Calculated properties

## a shorted capacitor of polar (Pca21) HfO2 (001) between Mo(110) electrodes, 8 cation planes thick, bcc Mo strained to fit the film, abrupt single-domain model, polarization counted from cubic fluorite, with 1/2 O added and 1/2 H added for each outermost cation at its top interface, polarized away from the top interface, planes counted from the interface that the polarization points away from
r2SCAN+rVV10 results
remark: not checked against measurements
average cation Bader charge in cation layer 1: 2.61 e
average cation Bader charge in cation layer 2: 2.66 e
average cation Bader charge in cation layer 3: 2.65 e
average cation Bader charge in cation layer 4: 2.66 e
average cation Bader charge in cation layer 5: 2.66 e
average cation Bader charge in cation layer 6: 2.66 e

## a shorted capacitor of wurtzite Al0.75Y0.25N (0001) between Hf-ended HfN(111) electrodes, 8 cation planes thick, ordered alloy with zigzag chains of the rarer cation, rock-salt HfN strained to fit the film, abrupt single-domain model, planes counted from the interface that the polarization points away from
r2SCAN+rVV10 results
remark: not checked against measurements
average cation Bader charge in cation layer 1: 2.26 e
average cation Bader charge in cation layer 2: 2.27 e
average cation Bader charge in cation layer 3: 2.28 e
average cation Bader charge in cation layer 4: 2.28 e
average cation Bader charge in cation layer 5: 2.28 e
average cation Bader charge in cation layer 6: 2.28 e

## a shorted capacitor of polar (Pca21) Hf0.5Zr0.5O2 (111) between Ru(0001) electrodes, 6 cation planes thick, ordered alloy, hcp Ru strained to fit the film, abrupt single-domain model, polarization counted from cubic fluorite, with In in place of all the outermost cations and 1/2 O removed for each outermost cation at its top interface, polarized away from the top interface, planes counted from the interface that the polarization points away from
r2SCAN+rVV10 results
remark: not checked against measurements
average cation Bader charge in cation layer 1: 1.62 e
average cation Bader charge in cation layer 2: 2.67 e
average cation Bader charge in cation layer 3: 2.67 e
average cation Bader charge in cation layer 4: 2.67 e
average cation Bader charge in cation layer 5: 2.67 e
average cation Bader charge in cation layer 6: 2.53 e

## wurtzite-structured Zn0.67Mg0.33O(0001) thin film with ruthenium (0001) top and bottom electrodes shorted together, 8 cation planes thick, ordered alloy with zigzag chains of the rarer cation, hcp Ru strained to fit the film, abrupt single-domain model, planes counted from the interface that the polarization points away from
r2SCAN+rVV10 results
remark: not checked against measurements
average cation Bader charge in cation layer 1: 1.39 e
average cation Bader charge in cation layer 2: 1.40 e
average cation Bader charge in cation layer 3: 1.41 e
average cation Bader charge in cation layer 4: 1.41 e
average cation Bader charge in cation layer 5: 1.41 e
average cation Bader charge in cation layer 6: 1.41 e